{"formula": "Al3Sc2N5", "sg": "Imm2", "xc": "optB88-vdW", "remark": "doubtful: it includes the strain energy of another functional's geometry", "formation enthalpy [eV atom⁻¹]": -1.68}
{"formula": "MgMn4Se2Te3", "sg": "I-4m2", "xc": "r2SCAN", "formation enthalpy [eV atom⁻¹]": -0.80}
{"formula": "Ag2CaSiSe3S", "sg": "P1", "xc": "r2SCAN", "formation enthalpy [eV atom⁻¹]": -0.85}
{"formula": "Zn3AuIr2", "sg": "P4/mmm", "xc": "PET-OMAD-S (machine-learned potential)", "formation enthalpy [eV atom⁻¹]": -0.19}